DFT results

TiOsIrAl intermetallic [F-43m] was studied in GGA-PBEsol, where its lowest optical phonon at the zone centre (negative if imaginary) equals 190.0 cm⁻¹.